Calculated properties

La$_{2}$SnO$_{5}$ [P6$_{3}$/mmc, #194]; r²SCAN+rVV10; net moment: 0.0 μB/atom